DFT results

Q: What does LAK on r2SCAN geometries give for an O atom (bonded to 1 In, 1 Ga and 1 Zn at 1.83 to 2.13 Å) in low-density a-InGaZnO4 model with ρ = 4.75 g·cm⁻³ (defect-free, quenched sample 5) (remark: such values missed their lab check; a learned potential made the glass; the sign means little, as η is near 1)?
A: The ¹⁷O quadrupolar coupling constant C_Q is -2.97 MHz.